First-principles data

With r2SCAN, we obtain for Ba2Pd17 (R-3m, rhombohedral) a N_5d(EF) of Ba in states/(eV·Ba atom) of 0.16 and a N_4d(EF) of Pd in states/(eV·Pd atom) of 1.24.

With r2SCAN, we obtain for MgAg2Zn10 (Fmmm, orthorhombic) a C11 of 119 GPa, a C12 of 60.0 GPa, a C13 of 65.4 GPa, a C22 of 135 GPa, a C23 of 88.7 GPa and a C33 of 99.5 GPa.

With r2SCAN+rVV10, we obtain for NaCaRuCl6 (P-31c, trigonal) a sodium electric field gradient (Vzz) of -0.054 ×10²¹ V/m², a η of the EFG at Na of 0.02, an absolute value of eQV_zz/h at the sodium nucleus of 0.137 MHz, a maximum sodium nuclear quadrupole resonance (NQR) frequency of 0.068 MHz, a calcium electric field gradient (Vzz) of 1.38 ×10²¹ V/m² and a η of the EFG at Ca of 0.00.

With r2SCAN, we obtain for Y11Rh4In9 (Cmmm, orthorhombic) a Drude plasma energy ħΩ_p of 2.85 eV, a root mean square (RMS) electron velocity on the Fermi surface of 3.85 ×10⁵ m/s, a ρ·λ of 28.1 ×10⁻¹⁶ Ω m², a minimum plasma frequency of 1.27 eV, a maximum Drude plasma frequency of 4.41 eV and a resistivity × MFP along the best axis of 13.4 ×10⁻¹⁶ Ω m².